With DFT-PBEsol, we obtain for TaAl6 in I4/mmm a calculated VBM–CBM gap of 0.00 eV.
Calculations on a Pd dopant on a Ni site in Ru3NiAl4 in Pmmm (1 of 4 replaced) with DFT (r2SCAN) yield a N(E) within ~0.4 eV of E_F of 0.502 states/eV per atom.
With DFT-PBEsol, we obtain for a neutral missing O atom (site 3 of 5) in BaUSi2O8 in Cmcm (pure-element reservoirs, 24-atom supercell) an energy of formation of 3.91 eV.
Calculations on a Ge dopant on an As site in Ti4AuAsN2 in P-6m2 (1 of 4 replaced) with rMS-RPBEl (remark: doubtful: it includes the strain energy of another functional's geometry) yield a ΔE_sub of 0.52 eV.